With HSE06 on r2SCAN geometries, we obtain for a Zn atom (bonded to 4 O at 1.89 to 2.11 Å) (the highest in coupling of 3 such) in amorphous Ga-Zn-O with Ga:Zn = 1:5 (defect-free, quenched sample 3) (remark: such values missed their lab check; a learned potential made the glass) a quadrupole coupling C_Q of ⁶⁷Zn of 26.0 MHz.
Calculations on a Zn atom (bonded to 4 O; 3.06 Å from the defect) at interstitial H (charge -1; as a hydroxyl; nearest metals Zn at 2.7 Å, In at 2.7 Å, Zn at 2.8 Å, Zn at 3.1 Å and Zn at 3.1 Å) in amorphous In-Zn-O with In:Zn = 1:2 with HSE06 on r2SCAN geometries (remark: such values missed their lab check; a learned potential made the glass; it may ionize in a larger cell; metals trap two of the electrons, and in HSE06 such forms are almost never as stable as charge +1; includes a lasting rearrangement of the glass) yield a quadrupole coupling C_Q of ⁶⁷Zn of 21.0 MHz.
Calculations on a Zn atom (bonded to 4 O; 2.50 Å from the defect) at interstitial H (charge -1; as a hydroxyl; nearest metals Ga at 2.4 Å, Zn at 2.5 Å, Zn at 2.5 Å, Zn at 2.7 Å and Zn at 2.7 Å) in amorphous Ga-Zn-O with Ga:Zn = 1:2 with LAK on r2SCAN geometries (remark: such values missed their lab check; a learned potential made the glass; metals trap two of the electrons, and in HSE06 such forms are almost never as stable as charge +1; includes a lasting rearrangement of the glass) yield a quadrupole coupling C_Q of ⁶⁷Zn of 15.2 MHz.
Calculations on a Zn atom (bonded to 4 O; 3.71 Å from the defect) at an O vacancy (charge 0; the missing O was bonded to 2 Ga and 1 Zn; nearest metals Ga at 1.7 Å, Zn at 1.9 Å, Ga at 2.9 Å, Ga at 3.0 Å and Ga at 3.6 Å) in amorphous Ga-Zn-O with Ga:Zn = 1:1 with HSE06 on r2SCAN geometries (remark: such values missed their lab check; a learned potential made the glass; includes a lasting rearrangement of the glass) yield a quadrupole coupling C_Q of ⁶⁷Zn of 21.3 MHz.
With r²SCAN, we obtain for a Zn atom (bonded to 4 O; 3.45 Å from the defect) at an O vacancy holding two H (charge +2; as one H on metal and a hydroxyl; the missing O was bonded to 2 In and 2 Zn; nearest metals Zn at 1.9 Å, Zn at 1.9 Å, In at 2.6 Å, In at 2.9 Å and Zn at 3.3 Å) in amorphous In-Zn-O with In:Zn = 1:5 (remark: such values missed their lab check; a learned potential made the glass; the sign means little, as η is near 1) a quadrupole coupling C_Q of ⁶⁷Zn of 22.0 MHz and a field-gradient asymmetry η of 0.95.